Simulation summary

elemental ruthenium (No. 194), (0001) cleavage through a layer of substitutional Cr on Ru sites, 3.95 Cr atoms/nm² (1 per 4 primitive surface cells), charge-neutral supercell, cleaved between atomic layers 2.13 Å apart
functional: RPBE on rescaled r²SCAN geometries
remark: not checked against measurements; may be of another magnetic state
relaxed W_sep (total for the two surfaces): 4.90 J m⁻²

amorphous Ga-Zn oxide (Ga:Zn = 2:1), O atom (neighbours Ga at 1.87 Å (which has 5 O), Zn at 1.89 Å (4 O), Zn at 1.91 Å (4 O)), defect-free, quenched sample 5, 1 eV broadening, energy scale calibrated to ZnO's measured peak
functional: r²SCAN with half a core hole
remark: not checked against measurements; a learned potential made the glass
O K-edge absorption cross section at the 1st of 5 peaks: 1.09 Mb
oxygen K-edge photoabsorption cross section at peak 2 of 5: 1.04 Mb
peak absorption cross section σ_peak at the oxygen K edge (3rd peak out of 5): 0.68 Mb
photoabsorption cross-section σ at O K-edge peak 4 of 5: 0.54 Mb
photoabsorption cross-section σ at O K-edge peak 5 of 5: 0.46 Mb

vanadium disilicide (No. 180), phosphorus trapped by the vanadium vacancy, P coordinated by 8 Si and 4 V, one Si atom displaced from its own site onto the V sublattice
functional: RPBE on rescaled r²SCAN geometries
remark: not checked against measurements
E_b of interstitial P to the vacancy (no ZPE, E_b > 0 for attraction): 2.90 eV
P–vacancy binding energy (relative to interstitial P, positive for attraction, with r2SCAN ZPE correction): 2.92 eV

clean (10-10)-oriented GaN surface, Zr atom (bonded to 4 Cl, and to 2 N of the surface) of intact adsorbed ZrCl4, θ = 1.01 nm⁻²
functional: PBEsol ΔSCF on r²SCAN+rVV10 geometries
remark: not checked against measurements; less sure, as electrons probably drifted into a level that the hole pulls down; less sure for a transition metal in a compound
Zr 3d5/2 XPS peak shift in binding energy, referenced to Zr with 4 bonded Cl neighbours in ZrCl4 vapour: -2.16 eV